First-principles data

compound & symmetry & system & theory & remark & result \\
\hline
CaF2 & Fm-3m & interstitial H, net spin 0 μB at charge +1 and 1 μB at charge 0 & HISS & one charge is never the lowest (negative U); one vibration describes it poorly; from an extrapolated curve; such barriers missed their lab check, and real ones can be far lower & classical barrier to electron trapping by the defect in charge state +1, from configuration-coordinate curves 0.62 eV; Marcus-theory energy barrier to electron capture, initial charge +1 0.41 eV \\
4H-carborundum & P6₃mc, no. 186 & C-vacancy pair (CSi–VSi), hexagonal–hexagonal Si site pair, spin magnetic moment per defect of 1 μB at charge +1 and 0 μB at charge 0 & HSE06 & the same atoms are lower as another defect; may be a broken-symmetry spin state; the spin is unsure; the carrier changes its orbital on the way; from an extrapolated curve; such barriers missed their lab check, and real ones can be far lower & classical barrier to electron trapping by the defect in charge state +1, from configuration-coordinate curves 0.30 eV \\
monoclinic HfO2 & P21/c & Nb on Hf's site next to interstitial H, net spin 1 μB at charge -1 and 2 μB at charge -2, in a metastable form at charge -1 & HISS & the pair isn't bound at some charges; such barriers missed their lab check, and real ones can be far lower & classical barrier to electron trapping by the defect in charge state -1, from configuration-coordinate curves 0.02 eV; Marcus-theory energy barrier to electron capture, initial charge -1 0.02 eV \\
alpha-Al2O3 & R-3c & interstitial Al, net spin 0 μB at charge -1 and 1 μB at charge -2, in a metastable form at charge -1 & DD-r2SCAN & a lower electronic state was found; from an extrapolated curve; such barriers missed their lab check, and real ones can be far lower & classical barrier to electron trapping by the defect in charge state -1, from configuration-coordinate curves 0.10 eV; Marcus-theory energy barrier to electron capture, initial charge -1 0.06 eV \\
diamond cubic Si & Fd-3m & B on Si's site next to Ga on Si's site, net spin 1 μB at charge -1 and 0 μB at charge -2 & HSE06 & the pair isn't bound at some charges; the carrier changes its orbital on the way; from an extrapolated curve; such barriers missed their lab check, and real ones can be far lower & classical barrier to electron trapping by the defect in charge state -1, from configuration-coordinate curves 0.21 eV; Marcus-theory energy barrier to electron capture, initial charge -1 0.44 eV; Marcus barrier for valence-band hole capture by the -2 charge state 0.09 eV \\
cubic indium sesquioxide & - & Y substituting for In (YIn), In site in a shell of 6 O, mean radius 2.19 Å, charge states +1 and 0 with net moments of 1 μB and 0 μB respectively & DD-r2SCAN & the host also self-traps holes; from an extrapolated curve; such barriers missed their lab check, and real ones can be far lower & classical barrier for hole capture at charge state 0 (configuration-coordinate diagram) 0.05 eV; Marcus barrier for valence-band hole capture by the 0 charge state 0.07 eV \\
rutile stannic oxide & - & Ca substituting for Sn (CaSn), μ_tot(q = 0) = 2 μB, μ_tot(q = -1) = 1 μB & DD-r2SCAN & the carrier changes its orbital on the way; from an extrapolated curve; such barriers missed their lab check, and real ones can be far lower & classical barrier to electron trapping by the defect in charge state 0, from configuration-coordinate curves 0.20 eV; classical barrier for hole capture at charge state -1 (configuration-coordinate diagram) 0.02 eV \\
ZrSiO4 & I41/amd & La on Zr's site, net spin 2 μB at charge +1 and 1 μB at charge 0 & DD-r2SCAN & the carrier changes its orbital on the way; from an extrapolated curve; such barriers missed their lab check, and real ones can be far lower & classical barrier for hole capture at charge state 0 (configuration-coordinate diagram) 0.03 eV; Marcus barrier for valence-band hole capture by the 0 charge state 0.05 eV \\
zinc-blende ZnSe & F-43m & Sn on Zn's site, net spin 0 μB at charge +2 and 1 μB at charge +1 & r2SCAN & from an extrapolated curve; such barriers missed their lab check, and real ones can be far lower & classical barrier to electron trapping by the defect in charge state +2, from configuration-coordinate curves 0.20 eV \\
zincblende SiGe & F4̄3m, no. 216 & B-vacancy pair (BSi–VSi), ordered alloy, total magnetic moment 1 μB for q = 0 and 2 μB for q = -1 & r2SCAN & the spin is unsure; the carrier changes its orbital on the way; from an extrapolated curve; such barriers missed their lab check, and real ones can be far lower & classical barrier to electron trapping by the defect in charge state 0, from configuration-coordinate curves 0.80 eV; classical barrier for hole capture at charge state -1 (configuration-coordinate diagram) 0.34 eV \\
zincblende indium(III) phosphide & F4̄3m, no. 216 & Mn substituting for In (MnIn), μ_tot(q = 0) = 4 μB, μ_tot(q = -1) = 5 μB & DD-r2SCAN & depends on the cell's size; from an extrapolated curve; such barriers missed their lab check, and real ones can be far lower & classical barrier to electron trapping by the defect in charge state 0, from configuration-coordinate curves 2.18 eV; classical barrier for hole capture at charge state -1 (configuration-coordinate diagram) 0.18 eV \\
β-trisilicon tetranitride & - & vacancy-H pair (V(Si)–Hᵢ), net magnetization 0 μB (q = +1), 1 μB (q = 0), metastable geometry for q = 0 & DD-r2SCAN & the same atoms are lower as another defect; such barriers missed their lab check, and real ones can be far lower & classical barrier for hole capture at charge state 0 (configuration-coordinate diagram) 0.05 eV; Marcus barrier for valence-band hole capture by the 0 charge state 0.06 eV \\
monoclinic gallia & - & Se substituting for O (SeO), O site in a shell of 3 Ga, mean radius 1.91 Å, charge states +2 and +1 with net moments of 0 μB and 1 μB respectively & HSE06 & a lower electronic state was found; one charge is never the lowest (negative U); one vibration describes it poorly; the host also self-traps holes; such barriers missed their lab check, and real ones can be far lower & classical barrier for hole capture at charge state +1 (configuration-coordinate diagram) 0.01 eV \\
Cu2O & Pn-3m & Mg on Cu's site, net spin 1 μB at charge 0 and 0 μB at charge -1, in a metastable form at charge -1 & DD-r2SCAN & it has rearranged away from the named sites; such barriers missed their lab check, and real ones can be far lower & classical barrier to electron trapping by the defect in charge state 0, from configuration-coordinate curves 0.00 eV; Marcus-theory energy barrier to electron capture, initial charge 0 0.00 eV \\
InGaZnO4 & P2/m & interstitial O next to interstitial O, with its cations ordered, net spin 0 μB at charge 0 and 1 μB at charge -1, in a metastable form at charge 0 & DD-r2SCAN & a lower electronic state was found; it has rearranged away from the named sites; one charge is never the lowest (negative U); the pair isn't bound at some charges; one vibration describes it poorly; such barriers missed their lab check, and real ones can be far lower & classical barrier to electron trapping by the defect in charge state 0, from configuration-coordinate curves 0.80 eV; classical barrier for hole capture at charge state -1 (configuration-coordinate diagram) 0.03 eV \\
wurtzite ZnO & P63mc & In on Zn's site next to a vacancy of Zn, net spin 1 μB at charge 0 and 0 μB at charge -1 & HISS & such barriers missed their lab check, and real ones can be far lower & classical barrier to electron trapping by the defect in charge state 0, from configuration-coordinate curves 0.22 eV; Marcus-theory energy barrier to electron capture, initial charge 0 0.32 eV; Marcus barrier for valence-band hole capture by the -1 charge state 0.03 eV \\
wurtzite GaN & P63mc & Li on Ga's site next to Mg on Ga's site, net spin 1 μB at charge 0 and 2 μB at charge -1, in a metastable form at charge 0 & HSE06 & may be a broken-symmetry spin state; the carrier changes its orbital on the way; from an extrapolated curve; such barriers missed their lab check, and real ones can be far lower & classical barrier for hole capture at charge state -1 (configuration-coordinate diagram) 0.02 eV; Marcus barrier for valence-band hole capture by the -1 charge state 0.02 eV \\
MgO & Fm-3m & Hg on Mg's site, net spin 2 μB at charge +2 and 1 μB at charge +1 & r2SCAN & one charge would lose its carrier to a band; the carrier changes its orbital on the way; such barriers missed their lab check, and real ones can be far lower & classical barrier for hole capture at charge state +1 (configuration-coordinate diagram) 0.23 eV \\
w-aluminium nitride & - & C substituting for Al (CAl), net magnetization 1 μB (q = -2), 0 μB (q = -3), metastable geometry for q = -3 & HISS & it has rearranged away from the named sites; one charge is never the lowest (negative U); one vibration describes it poorly; such barriers missed their lab check, and real ones can be far lower & classical barrier to electron trapping by the defect in charge state -2, from configuration-coordinate curves 0.90 eV; Marcus-theory energy barrier to electron capture, initial charge -2 0.08 eV; Marcus barrier for valence-band hole capture by the -3 charge state 2.11 eV \\
quartz (silicon dioxide) & P3₂21, no. 154 & oxygen divacancy (VO–VO), net magnetization 0 μB (q = 0), 1 μB (q = -1), metastable geometry for q = 0 & DD-r2SCAN & such barriers missed their lab check, and real ones can be far lower & classical barrier to electron trapping by the defect in charge state 0, from configuration-coordinate curves 0.04 eV; Marcus-theory energy barrier to electron capture, initial charge 0 0.04 eV \\